First-principles data

ZrWGe [P6̄2m] | PBEsol | elastic stiffness constant C33 239.6 GPa | elastic stiffness constant C44 114.2 GPa | Poisson's ratio from the Hill-averaged bulk and shear moduli 0.312 | v_L (polycrystal) 5.178 km/s | S-wave velocity of the polycrystalline material 2.708 km/s | Debye temperature from elastic constants 350.5 K
CaYAu₂Ge₂ [P3̄m1] | r²SCAN | elastic stiffness constant C33 53.16 GPa | elastic stiffness constant C44 35.43 GPa | Poisson's ratio from the Hill-averaged bulk and shear moduli 0.310 | v_L (polycrystal) 3.587 km/s | S-wave velocity of the polycrystalline material 1.884 km/s | Debye temperature from elastic constants 224.5 K